Calculated properties

With PBEsol on rescaled r2SCAN geometries, we obtain for interstitial F diffusion in VN (P-6m2) (path involves N kick-out, forming F_N) (remark: not checked against measurements; a lower path may have been missed) a 3D migration energy barrier E_m without zero-point correction of 3.82 eV and a migration energy E_m for three-dimensional diffusion including r2SCAN ZPE of 3.77 eV.

With r2SCAN on HSE06 geometries, we obtain for the (Al(Hf)–F(O)) defect complex in ferroelectric orthorhombic HfO2 (charge -1, spin 1/2, on the O site with 3 Hf at a mean 2.10 Å, about C1 symmetry, nucleus: Hf with 7 O at 2.04 to 2.27 Å, 5.94 Å from the atom with the most spin) (remark: hardly checked against measurements for such a metal; this charge is never the stable one; the electron may be partly the host's own; the orbital term is left out, and may be large; the isotropic part lacks core polarization) an isotropic hyperfine coupling constant of ¹⁷⁷Hf of 13.1 MHz and a ¹⁷⁷Hf dipolar HFC A_dip (A∥ = A_iso + 2A_dip) of 0.35 MHz.

With r2SCAN+rVV10//rev-vdW-DF2, we obtain for the Co(CO)4* + O* → Co(CO)3* + CO2* step on the (0001) surface of Co (remark: this method puts whole depositions too far uphill; a ligand is bound by another atom than usual; its magnetic state may differ from rev-vdW-DF2's) a reaction energy with each species adsorbed separately of 0.93 eV.

Calculations on substitutional S on the Si site at the 90° Shockley partial dislocation in Si (Fd-3m) (Burgers vector 1/6⟨112⟩, line along ⟨110⟩, glide plane (111), core structure: glide set, with the single-period reconstruction, one defect per 15.4 Å of line) with r2SCAN (remark: this method missed its lab check; the clean core has a lower form, which was corrected for) yield a segregation energy from the bulk (charge state +1) to the dislocation core (charge state 0), Fermi level at mid-gap, sign chosen so that positive means attraction of 1.47 eV, a dislocation binding energy of the defect with charge +1, positive if attractive of 1.26 eV and a dislocation binding energy of the defect with charge 0, positive if attractive of 1.66 eV.

Calculations on Sc solute in NbN (P-6m2) (chemical potentials bounded by the elemental phases or spontaneous vacancy formation, competing compounds not considered) with PBEsol on r2SCAN geometries (remark: the same calculation in r2SCAN missed its lab check) yield an equilibrium activation energy for diffusion by the Nb vacancy mechanism, relative to its most stable site (Nb-rich limit) of 6.36 eV and a Q (V_Nb mechanism, equilibrium, N-rich, from the most stable site) of 3.69 eV.

Calculations on the metal atom (of those within 4 Å) whose 1s level changes most at an O vacancy (charge +2) in a-InGaZnO4 (low density, 5.53 g/cc) with LAK ΔSCF on r2SCAN geometries (remark: not checked against measurements; a learned potential made the glass; without the cell's charged background, about 0.2 eV higher per unit of positive charge; some sites include a lasting rearrangement of the glass) yield a Zn 2p core-level shift (CLS) averaged over the 3 sites with 4 O as bonded neighbours and referenced to the mean Zn binding energy in the defect-free film of 0.31 eV.

Calculations on an O atom (neighbours Ga at 1.86 Å (which has 4 O), In at 2.18 Å (6 O), In at 2.18 Å (6 O)) in a-InGaZnO (In:Ga:Zn = 4:2:3) (sample 5, generated by quenching, no defect introduced, smeared by 1 eV, energy axis anchored to the peak position measured for ZnO) with LAK with a full core hole on r2SCAN geometries (remark: such values missed their lab check; a learned potential made the glass) yield an O K-edge absorption threshold (taken at a cross-section of 0.25 Mb) of 532.00 eV, a spectral centroid E_c of the oxygen K-edge absorption in the range 528 to 548 eV of 538.20 eV, an O K-edge XANES peak energy (peak 1 of 4) of 533.5 eV, an energy position of oxygen K-edge XANES peak 2 of 4 of 536.7 eV, an energy of the 3rd of 4 peaks in the O K-edge XAS spectrum of 538.9 eV and an energy of the 4th of 4 peaks in the oxygen K-edge X-ray absorption spectrum of 543.5 eV.

Calculations on an H atom (neighbours Ga at 1.57 Å (which has 3 O), Ga at 2.18 Å (4 O); nearest O at 2.48 and 2.58 Å) at an O vacancy holding two H (charge +2; as one H on metal and a hydroxyl; the missing O was bonded to 2 Ga and 1 Zn; nearest metals Ga at 1.8 Å, Ga at 2.1 Å, Zn at 2.5 Å, Ga at 2.9 Å and Ga at 3.1 Å) in amorphous GaZnO_x (Ga/Zn = 5/1) with HSE06 on r2SCAN geometries (remark: such values missed their lab check, which had only other elements; a learned potential made the glass) yield a ²H quadrupole coupling constant C_Q of 0.087 MHz and an asymmetry parameter of the nuclear quadrupole interaction of 0.02.